Within transition-state theory on r2SCAN+rVV10 with PBEsol's prefactor, a single Ir adatom at a B-type step on Ir(111) with Mn in every other edge site (remark: this method missed its lab check on barriers; the adatom is metastable, as it's lower once it enters or rearranges the surface; the added element's arrangement is assumed; the prefactor is assumed, and may be tenfold off) is found to have a step-edge diffusion hop rate per path along the lower side of the step at 25 °C of 0.20 s⁻¹, a step-edge diffusion hop rate per path along the lower side of the step at 100 °C of 86 s⁻¹, a step-edge diffusion hop rate per path along the lower side of the step at 250 °C of 86000 s⁻¹ and a step-edge diffusion hop rate per path along the lower side of the step at 400 °C of 3.9e+06 s⁻¹.

Within r2SCAN+rVV10, Cd-doped wurtzite ZnO with Cd on 33.3% of cation sites (no applied stress, one quasirandom Zn32Cd16O48 supercell, lowest-energy route found for polarity inversion of 48 f.u., path unconstrained) is found to have a volume per cation site at the transition state of 26.32 Å3, a c/a at the transition state of 1.562 and a calculated E_g (at the transition state) of 0.68 eV.

the formation of ZnCl and SiCl4 from ZnCl2 and SiCl3 via gas-phase abstraction was studied in ωB97M-V//ωB97X-D3(BJ), where its κ_Eckart (highest TS, 100 °C) equals 1, its κ_Eckart (highest TS, 200 °C) equals 1, its κ_Eckart (highest TS, 300 °C) equals 1 and its κ_Eckart (highest TS, 400 °C) equals 1.

Within DD-PBE0, a-In-Ga-O (In:Ga = 1:5) containing an H_i defect (simulation cell of 180 atoms, sample ID 4) (remark: a learned potential made the glass; the activation energy is too high, to judge by measurements) is found to have a long-range diffusion barrier relative to the most stable site, q = +1 of 1.47 eV.

Within rev-vdW-DF2, CO adsorbed on the Al/Ni termination of NiAl(110) (remark: this method missed its lab check) is found to have an adsorption energy E_ads (negative = bound) of -1.29 eV and a ΔE_form with CH4, H2O and H2 gases as the energy reference of 1.47 eV.

Within harmonic transition-state theory on r2SCAN+rVV10//rev-vdW-DF2, the reaction N2H4* → NH2NH* + H* on Mo(110) precovered with 1.1 PhEt per nm² (1.75 nm² cell, PhEt: ethylbenzene) (remark: the same calculation in rev-vdW-DF2 missed its lab check on clean surfaces' barriers) is found to have a base-10 logarithm of the forward reaction rate constant in s⁻¹ at 200 °C of 9.1, a base-10 logarithm of the forward reaction rate constant in s⁻¹ at 300 °C of 9.7, a base-10 logarithm of the forward reaction rate constant in s⁻¹ at 400 °C of 10.2 and a common logarithm of the rate constant of the back reaction in s⁻¹ per site, at 300 °C and unit coverages of -3.3.

Within r2SCAN+rVV10, rs-AlN with 4.17 cation% Zn and 4.17 cation% Si (zero external stress, random alloy modelled by one Al44Zn2Si2N48 SQS) is found to have a Bader charge of Al (average) of 2.54 e, a Bader charge of Si (average) of 3.15 e, a Bader charge of Zn (average) of 1.22 e and a Bader charge of N (average) of -2.52 e.

An interstitial Si atom (Si_i) in hafnium nitride (HfN) (Fm-3m) was studied in optB86b-vdW on r2SCAN geometries (remark: not checked against measurements; it pushes an atom of N off its site), where its E_sol(Si) vs. bulk Si equals 7.39 eV.

Within HSE06, tetragonal (P42/nmc) ZrO2 with Si on 12.5% of the cation sites, with the dopants filling adjacent cation planes in turn, normal to the polar phase's b axis (stress-free, Zr28Si4O64 cell) (remark: not checked against measurements) is found to have a min(a_pc, b_pc, c_pc) of 4.989 Å, a median of the three pseudocubic lattice parameters of 5.072 Å and a longest pseudocubic axis of 5.132 Å.

S on O's site in bixbyite In2O3 (Ia-3) (net spin 1 μB at charge +1 and 0 μB at charge 0) was studied in HSE06 (remark: one charge is never the lowest (negative U); the host also self-traps holes; from an extrapolated curve; such barriers missed their lab check, and real ones can be far lower), where its classical barrier to hole trapping by the defect in charge state 0, from configuration-coordinate curves equals 0.02 eV.

GaN with dual cation substitution by Zn (25%) and Hf (25%) in the layered-hexagonal (h-BN-type) phase, layers held planar (zero external stress, random alloy modelled by one Ga24Zn12Hf12N48 SQS) was studied in r2SCAN+rVV10 (remark: not checked against measurements), where its cell parameter a equals 3.445 Å and its c-axis lattice constant equals 4.642 Å.

Within rev-vdW-DF2 on r2SCAN+rVV10 geometries, one Cl2 molecule in amorphous SiO2 of low density (at one cell's lowest site, centred 3.52 Å from the nearest atom of the undisturbed glass, closest contact Cl to O 2.91 Å) (remark: not checked against measurements; the glass is a bond-switching model) is found to have an E_sol (vs. free gas, < 0 if bound) of -0.48 eV.

the Al(111)/w-Al0.67Sc0.33N(0001)/Al(111) capacitor in short circuit (8 cation planes thick, ordered alloy with zigzag chains of the rarer cation, fcc Al strained to fit the film, abrupt single-domain model, with 1/3 H added for each outermost cation at its top interface) was studied in r2SCAN+rVV10 (remark: not checked against measurements; an electrode reconstructed), where its difference in average electron barrier height of the two interfaces (polarization up minus down) equals -0.22 eV, its energy asymmetry between the polar states, E(P_up) − E(P_down) equals -0.09 J/m² and its V_TE at which both polarities are equally favorable in energy (first-order estimate) equals 0.04 V.

the gas-phase ligand exchange Ru(Me-amd)2(CO)2 + Al(CH3)3 → Ru(Me-amd)(CH3)(CO)2 + Al(Me-amd)(CH3)2 (Me-amd: N,N'-dimethylacetamidinate) was studied in ωB97M-V//ωB97X-D3(BJ) (remark: not checked against measurements), where its enthalpy change at 298 K from the separated reactants to the singlet activated complex of step 2 of 2 equals -85.9 kJ/mol.

Within ωB97X-D3(BJ), gaseous GeH2Me⁺ (singlet, cation of: dihydrido(methyl)germanium) is found to have a ZPE of 1.387 eV, a lowest normal-mode frequency (harmonic) of 10 1/cm and a maximum harmonic wavenumber ν̃_max of 3197 1/cm.

Ta migration by the vacancy mechanism in TaB2 (P6/mmm) (self-diffusion) was studied in RPBE on r2SCAN geometries (remark: not checked against measurements; activation energies built on it missed their lab check), where its barrier to migration parallel to the (001) plane equals 5.92 eV and its E_m (3D), upper bound equals 7.87 eV.

Within rev-vdW-DF2, the step cyclo[CCHCHCHCH]_ads → CHCHCHCCH_ads on the IrSi(011) slab terminated by Si (bulk cell axes b < a < c) (remark: this method missed its lab check; the barrier may be too low, as DFT didn't follow the whole path) is found to have an activation energy from the adsorbed reactant of 1.06 eV.

Pt substituting for Ti at the I2 intrinsic stacking fault on (0001) in titanium (Ti) (P6_3/mmc) was studied in RPBE on r2SCAN geometries (remark: not checked against measurements), where its ΔE_seg (site adjacent to the fault plane, nearest position, negative = segregation favored) equals -0.160 eV and its segregation energy at the lowest-energy site near the fault (negative = bound) equals -0.201 eV.

A surface Ru atom (bonded to H, 6 Al and 4 Ru; level with the adsorbate-free surface's top heavy atom; one of 2 alike) beside reacted Ru(EtCp)2 (split into C14H17Ru (on Al and Ru) and H (on Ru)) on bare RuAl(110) (coverage 1.00 per nm²) was studied in r2SCAN ΔSCF on r2SCAN+rVV10 geometries (remark: its lab check passed, but had no case like this; its calibration, in a metal, may not carry over; other products may be lower), where its E_B(Ru 3d5/2) (E_F = 0, calibrated to one experimental line) equals 278.60 eV.

an isolated neutral Ca–Cr atom pair (collision: head-on, energy: CM frame, electronic state: lowest found) was studied in scalar-relativistic Hartree-Fock (remark: not checked against measurements), where its closest-approach distance at 1000 eV equals 0.490 Å and its closest-approach distance at 3000 eV equals 0.3277 Å.

An interstitial H atom (H_i) in 2H-molybdenum disulfide (2H polytype, at the measured lattice, charge -1, Cs symmetry, local vibrational mode: the 2nd highest of 3, a bend or wag of H across its bond to S) was studied in PBEsol, where its harmonic wavenumber ν̃ equals 698 1/cm.

Si on Ga's site next to a vacancy of N in wurtzite GaN (P63mc) (net spin 1 μB at charge +1 and 0 μB at charge 0) was studied in HISS (remark: the pair isn't bound at some charges; this method missed its lab check), where its (0/+) donor level above the valence band equals 3.36 eV and its (0/+) donor level below the conduction band equals 0.70 eV.

Within r2SCAN + Boltzmann transport with a constant mean free path, FeTi (Pm-3m) (relaxed using the r2SCAN functional) (remark: not checked against measurements) is found to have a transverse Lorentz-force magnetoresistance Δρ/ρ (mean over three axes, B × MFP = 100 T nm) of 0.61 %, a transverse Lorentz-force magnetoresistance Δρ/ρ (mean over three axes, B × MFP = 1000 T nm) of 40 %, an orbital Δρ/ρ (B ∥ I, three-axis average, Bℓ = 100 T nm) of 0.038 % and an orbital Δρ/ρ (B ∥ I, three-axis average, Bℓ = 1000 T nm) of 0.76 %.

Pd-doped Σ13 (320)[001] symmetric tilt grain boundary in fcc Cu (solute coverage of one atom per 0.69 nm²) was studied in r2SCAN (remark: not checked against measurements), where its free-surface segregation energy, ΔE_seg^FS, relative to substitutional solute in bulk Cu, for the lowest-energy site on either fracture surface (negative = segregation favored) equals -0.14 eV.

The reaction PH2* → PH* + H* (decomposition of an adsorbed fragment; the group's H moves to a surface Si atom that is two bonds from its site, and its P atom bonds to a surface Si atom that is bonded to its site) at the two atoms of one dimer (Si-PH2 and Si-H) on Si(001)-(2×1), otherwise clean, 1 subsurface Ge atom under the site (surface supercell of 2.36 nm²) was studied in HSE06-D3(BJ)//r2SCAN+rVV10 (remark: r2SCAN+rVV10 missed its lab check on barriers; a bare dimer is flat rather than buckled in some state), where its activation energy E_a equals 1.00 eV and its energy barrier of the reverse step equals 1.06 eV.

Within r2SCAN, an interstitial N atom (N_i) in trinickel silicide (Ni3Si) (Pm-3m) (minimum-energy position, CN = 6 (N–Ni), via dissociation of NH3 into dissolved N and free H2) (remark: not checked against measurements) is found to have a solution energy without ZPE correction of 2.97 eV and a dissolution energy including zero-point vibrational energy of 2.58 eV.

Within r2SCAN on HSE06 geometries, the vacancy-Zn pair (V_Si–Zn_Si) in diamond cubic silicon (charge -1, spin 1/2, about Cs symmetry, nucleus: Si with 3 Si at 2.36 to 2.41 Å and 1 Zn at 2.76 Å, 3.62 Å from the atom with the most spin, mean of 2 alike) (remark: rough, as it's sensitive to the k-mesh; the isotropic part lacks core polarization) is found to have an isotropic ²⁹Si hyperfine parameter A_iso of -68.7 MHz and an anisotropic ²⁹Si hyperfine constant b (A∥ = a + 2b) of -5.40 MHz.

Within r2SCAN, an O atom (bonded to 1 In, 1 Ga and 2 Zn at 1.87 to 2.24 Å) in InGaZnO4 quenched into the amorphous state at 3 K ps⁻¹ (quenched, defect-free, sample ID 3) (remark: such values missed their lab check; a learned potential made the glass) is found to have a ¹⁷O quadrupolar coupling constant C_Q of -3.47 MHz and a η_Q of 0.80.

Within a collision-limit estimate on ωB97M(2)//PBE0-D3(BJ), the gas-phase reaction SnHBr3 → SnHBr2 + Br (remark: not checked against measurements) is found to have an upper bound on log10(k∞/s⁻¹) at 200 °C of -17.0, an upper bound on log10(k∞/s⁻¹) at 300 °C of -11.0 and an upper bound on log10(k∞/s⁻¹) at 400 °C of -6.8.

The (3 2 -1) facet of tantalum (Ta) (Im-3m) (off-cut from (110), not reconstructed) was studied in PBEsol (remark: not checked against measurements), where its surface energy σ equals 2.87 J/m².

Within r2SCAN, an In atom (bonded to 6 O at 2.10 to 2.26 Å) (the lower in coupling of 2 such) in amorphous phase of In-Ga-Zn-O with 10:1:1 cation stoichiometry (quenched, defect-free, sample ID 1) (remark: such values missed their lab check, which had only other elements; a learned potential made the glass; the sign means little, as η is near 1) is found to have a C_Q(¹¹⁵In) of 178 MHz and a η_Q of 0.94.

Within optB88-vdW//rev-vdW-DF2, CH2OH adsorbed on the Ru(0001) surface with 1.3 preadsorbed EtCp ligands per nm² (A = 1.59 nm²) (remark: the same calculation in rev-vdW-DF2 missed its lab check on clean surfaces) is found to have a ΔE_form with CH4, H2O and H2 gases as the energy reference of 0.90 eV.